Calculated properties

| compound | case | theory | remark | result |
|---|---|---|---|---|
| amorphous WO$_{3}$ with 4.1 × 10¹⁴ OH/cm² (model of W native oxide) | reaction O-H* + RuO4 → O* and (RuO4·H)*, supercell area of 1.46 nm² | r²SCAN+rVV10 | this method missed its lab check on barriers; one patch of a glass that a learned potential made | activation barrier (from the adsorbed state) 1.24 eV; transition-state energy (relative to the separated reactants) 0.55 eV |
| low-density a-InGaZnO$_{4}$ model with ρ = 4.75 g·cm⁻³ | In atom (neighbours O at 2.06, 2.07, 2.08 and 2.10 Å; nearest metal Zn at 3.01 Å; 3.78 Å from the defect) at an O vacancy holding one H (charge 0; as H on metal; the missing O was bonded to 1 Ga and 3 Zn; nearest metals Ga at 1.6 Å, Zn at 1.8 Å, Zn at 2.2 Å, Zn at 3.7 Å and Zn at 3.8 Å) | LAK on r²SCAN geometries | not checked against measurements; a learned potential made the glass; the isotropic part lacks core polarization; this form is never the stable one in HSE06 | isotropic ¹¹⁵In hyperfine coupling 175 MHz; principal ¹¹⁵In hyperfine value (smallest in size) 171 MHz; principal ¹¹⁵In hyperfine value (middle in size) 171 MHz; principal ¹¹⁵In hyperfine value (largest in size) 183 MHz |
| gaseous GeCl3(OCH2CF3) | name: trichloro(2,2,2-trifluoroethoxy)germane | ωB97X-D3(BJ) | - | zero-point energy 1.442 eV |
| Ir(111) surface carrying 11.8 adsorbed chlorine atoms per nm², with no termination before adsorption | reaction HCl(g) → Cl(surface) + 1/2 H2(g), cell area 0.76 nm² | RPBE//r²SCAN+rVV10 | r2SCAN+rVV10 missed its lab check; a rebuilt layer, which a real surface needn't reach | mean reaction energy (from zero up to this coverage) 0.11 eV |
| reaction Co(CH3CH(CH3)NCHCNCH(CH3)CH3)(iPr-dad)* → Co(iPr-dad)* + CH3CH(CH3)NCHCNCH(CH3)CH3* on Co/Si-terminated CoSi(100) | iPr-dad: 1,4-diisopropyl-1,4-diazabutadiene | optB88-vdW//rev-vdW-DF2 | the same calculation in rev-vdW-DF2 missed its lab check; the saddle has no imaginary mode on a rigid slab; close to its periodic image, so may depend on the cell's size; the barrier may be too low, as DFT didn't follow the whole path | activation barrier from the adsorbed reactant 0.81 eV |
| a-In–Ga–Zn–O with cation ratio In:Ga:Zn = 5:1:6 | O atom (bonded to 1 In and 3 Zn; 2.58 Å from the defect) at interstitial H (charge -1; as a hydroxyl; nearest metals Zn at 2.4 Å, In at 2.6 Å, In at 2.8 Å, In at 2.9 Å and In at 3.1 Å) | DFT (r2SCAN) | not checked against measurements; a learned potential made the glass; metals trap two of the electrons, and in HSE06 such forms are almost never as stable as charge +1; includes a lasting rearrangement of the glass; without the cell's charged background, about 0.2 eV higher per unit of positive charge; with the core hole its sign may differ | initial-state O 1s binding-energy shift (relative to its element's mean in the defect-free film) 0.54 eV; initial-state O 1s binding-energy shift (relative to the same atom without the defect) 0.05 eV |
| α-cristobalite SiO2(101) with 2.4 OSiMe3 and 2.4 OH per nm² | band of the O-H stretch of OH bonded to Si (3 modes per cell), 1.6 nm² cell | DFT (PBEsol) | one of several forms of this termination | mean length of the stretching bonds 0.974 Å |
| amorphous In-Zn oxide (In:Zn = 1:1) | In atom (bonded to 6 O; 2.68 Å from the defect) at interstitial H (charge -1; as a hydroxyl; nearest metals Zn at 2.2 Å, Zn at 2.4 Å, In at 2.6 Å, In at 2.6 Å and In at 2.7 Å) | LAK on r²SCAN geometries | such values missed their lab check, which had only other elements; a learned potential made the glass; metals trap two of the electrons, and in HSE06 such forms are almost never as stable as charge +1; includes a lasting rearrangement of the glass | quadrupole coupling C_Q of ¹¹⁵In 217 MHz |
| an isolated pair of neutral Br and Sb atoms | lowest electronic state found, positive if the Sb end is positive | scalar-relativistic r²SCAN | - | dipole moment (2.2 Å apart) 0.22 D; dipole moment (2.4 Å apart) 1.23 D |
| free pair of neutral boron and cobalt atoms | lowest state found, referenced to the free atoms | scalar-relativistic PBE0 | not checked against measurements | interaction energy (1.4 Å apart) -1.353 eV |
| gas-phase dissociation SiMe2(NMe2)2 → SiMe2(NMe2) + NMe2 | - | PBE0-D3(BJ)//ωB97X-D3(BJ) | not checked against measurements | bond dissociation energy at 0 K 3.88 eV |
| polar Pca2₁ phase of ZrO$_{2}$ with 6.25 cat.% Gd and compensating vacancies on 1.56% of O sites | Zr$_{30}$Gd$_{2}$O$_{63}$ SQS (one configuration), (111) film strained biaxially by 0%, collective polarization reversal, o-t-o path | DFT (PBEsol) | not checked against measurements | switching barrier 28.3 meV per formula unit; energy of the reversed state relative to the start, with the dopants left in place 14.3 meV per formula unit; spontaneous polarization (half the charge switched along c) 48.6 μC/cm² |
| Cl substituting for one Si atom at a depth of 1.9 Å in Si-terminated PtSi(011) | c > a > b cell setting | rev-vdW-DF2 | this method missed its lab check on pure metals; metastable, as a structure with a displaced host atom lies over 1 eV lower | substitution energy (Cl taken from gaseous HCl minus ½ H2, Si returned to solid Si) 3.30 eV; segregation energy (from the like site 5.1 Å deep, negative if this site is favored) 0.29 eV |
| monoclinic HfO$_{2}$($\bar{1}$11) after fluorination to a coverage of 18.3 F/nm² | one impact of a neutral 15 eV Ar atom, incident along the normal, aimed at a point 0.1 Å from the highest Hf atom, on a line that passes 0.54 Å from F 1.8 Å above the top and 0.10 Å from Hf at the top, slab at 0 K | r²SCAN+rVV10 on r²SCAN geometries | not checked against measurements; one trajectory, not a mean | lasting energy change (of the relaxed slab and whatever left it, at rest, over the untouched slab and the free projectile) 1.25 eV |
| aqueous [Cu(SO4)(H2O)5] | octahedral, doublet, ligand bound by 1 sulfuryl O; ligand, in any protonation state: sulfate | B3LYP-D4/C-PCM with 12 explicit outer waters | - | mean bond length from Cu to the ligand's sulfuryl O 1.983 Å; mean bond length from Cu to water 2.199 Å; number of hydrogen bonds donated to the outer waters 8; number of hydrogen bonds accepted from the outer waters 6 |
| gaseous MoO2(OB(OSiH3)2)Br | - | ωB97X-D3(BJ) | - | dipole moment 3.25 D |
| Zn grown pseudomorphically on the clean TiN(100) surface | - | RPBE | the same calculation in r2SCAN+rVV10 missed its lab check on wetting; a layer relaxed to another structure in this method | energy per atom to add monolayer 2 from the unstrained bulk metal 0.12 eV; energy per atom to add monolayer 3 from the unstrained bulk metal 0.02 eV |
| reaction SiCH3* + H* → CH4* + Si* on Si-terminated C49-TiSi2(021) (axes a < c < b) | - | RPBE//rev-vdW-DF2 | not checked against measurements | reaction energy (each species adsorbed separately) 0.36 eV |
| one Ca atom on free-standing monolayer h-BN with a four-atom hole (one N and its three neighbours) whose 6 rim atoms are replaced by O | - | r²SCAN+rVV10 | this method missed its lab check | binding energy (at its deepest site, against the free atom, positive if bound) 1.46 eV; energy relative to bulk Ca (at its deepest site) 0.77 eV; energy relative to an adatom on the pristine sheet (at its deepest site) -1.27 eV |
| individual W ad-atom on W(110) whose topmost layer has one in four atoms replaced by Ge | - | r²SCAN+rVV10 | the added element's arrangement is assumed | distance to the nearest W atom (at its lowest site) 2.44 Å; height above the clean surface's outermost atom (at its lowest site) 1.29 Å; Bader charge (at its lowest site) -0.16 e; magnitude of its Hirshfeld spin moment (at its lowest site) 0.00 μB |
| gaseous [Hf(SMe)4]2 | - | PBE0-D3(BJ) | - | shortest Hf-S distance (centre to ligand) 2.399 Å; longest Hf-S distance (centre to ligand) 2.801 Å; intrinsic atomic orbital charge on the central Hf 0.90 e; Bader charge on the central Hf 2.20 e; distance between the two central atoms 3.489 Å |
| a-Al$_{2}$O$_{3}$ (7.2 OH/nm²) | Mo(CO)6 adsorbed on a full inhibitor layer of hexafluoroacetylacetone (enol) (bound by Hhfac + OH* → C5HO2F6* + H2O; 2.7 per nm²), less one molecule per cell,, in-plane cell area 1.11 nm², pressure of the gas 10 Pa | transition-state theory on rev-vdW-DF2//r²SCAN+rVV10 | not checked against measurements; one patch of a glass that a learned potential made; the slab has a lower form; with estimated vibrations | log10 of the equilibrium fractional coverage by the intact molecule, ignoring reactions (250 °C) -10.0 |
| dissociative ionization of gas-phase MoF$_{3}$Cl$_{2}$ by electron impact to give MoF$_{3}$Cl⁺ + Cl + 2e⁻ | - | CCSD(T)//ωB97X-D3(BJ) | not checked against measurements; some of this molecule's thresholds have a large triples correction | thermochemical threshold energy at 0 K 11.76 eV |
| the reaction MoH2Cp2* → MoHCp2* + H* on Mo(110) precovered with 11.4 H per nm² | 1.75 nm² cell | rev-vdW-DF2 | this method missed its lab check on clean surfaces' barriers; an adsorbed state may be short-lived | activation barrier from the adsorbed reactant 0.38 eV |